Compound; Space group; Case; Theory; Remark; Result
WSBr4; #2; under an applied pressure of 2 GPa; r2SCAN+D3(BJ); doubtful; directionally averaged hole effective mass (harmonic mean) 1.277 mₑ
CoTeI; #11; -; SCAN; -; directionally averaged hole effective mass (harmonic mean) 1.157 mₑ
CTe2; #60; under an applied pressure of 0.5 GPa; GLLB-SC; -; directionally averaged hole effective mass (harmonic mean) 0.372 mₑ
Y4Ag4Se3STe4; Pm; +5.4% shear strain between [001] and [010]; r2SCAN+D3(BJ)-ATM; -; "directionally averaged hole effective mass (harmonic mean) 0.610 mₑ; E(ε) − E(0) 5.028 meV per atom; shear component of the stress tensor 1.083 GPa"
BaAl2ZrO6; R32; at 3 GPa; r²SCAN; -; directionally averaged hole effective mass (harmonic mean) 1.030 mₑ
CdSiO3; #14; uniaxial strain ∥ [010]: +2%; GGA-PBEsol; doubtful; directionally averaged hole effective mass (harmonic mean) 2.975 mₑ
C4H10; P21/c; -3.6% biaxial strain in the (001) plane, other dimensions held; MGGAC; doubtful; directionally averaged hole effective mass (harmonic mean) 3.181 mₑ
Pb5S2I6; #12; -; r2SCAN+rVV10; -; directionally averaged hole effective mass (harmonic mean) 0.785 mₑ